Calculated properties

Within transition-state theory on HSE06-D3(BJ)//r²SCAN+rVV10, the reaction O-[C10H23Si]* + Ru(EtCp)2 → O-Ru(EtCp)* + [C10H23Si]EtCp (Ru(EtCp)2 = bis(ethylcyclopentadienyl)ruthenium) at a full inhibitor layer of (dimethylamino)dimethyl(octyl)silane (bound by SiMe2(nOct)(NMe2) + H* → SiC10H23* + C2H7N; 0.7 per nm²) on methylated amorphous SiO₂ as a model for SiOCH, with 2.8 Si–CH₃ nm⁻² and 1.4 OH nm⁻² (lateral cell area 1.45 nm², under 10 Pa of gas) (remark: not checked against measurements; a higher saddle may lie on the way; from a constrained structure, not a true saddle; one patch of a glass that a learned potential made; the slab may have a lower form; with estimated vibrations) is found to have a log10 of the rate constant of the reaction from the adsorbed state in s⁻¹ (250 °C) of -22.6.